When the reaction Ru(EtCp)2 → Ru(EtCp)* + EtCp* (Ru(EtCp)2 = bis(ethylcyclopentadienyl)ruthenium) on hydroxylated m-HfO₂(1̄11) (2.3 terminal OH/nm², 2.3 bridging OH/nm²) (surface cell area 1.31 nm², p = 10 Pa) is calculated with transition-state theory on HSE06-D3(BJ)//r2SCAN+rVV10 (remark: r2SCAN+rVV10 missed its lab check on sticking probabilities; the product can fall back, so it assumes a further step that takes 1 s; with estimated vibrations), the log10(net TOF / s⁻¹) at 150 °C, without competing reactions is -20.6, the log10(net TOF / s⁻¹) at 250 °C, without competing reactions is -18.8, the log10(net TOF / s⁻¹) at 350 °C, without competing reactions is -18.1 and the log10(net TOF / s⁻¹) at 450 °C, without competing reactions is -17.5.